Calculated properties

Compound  Space group  Theory  Bulk elastic modulus [GPa]
SnSmLi  P6<sub>3</sub>mc  r²SCAN  55
BiTi<sub>2</sub>Zr  Cmcm  r2SCAN+rVV10  110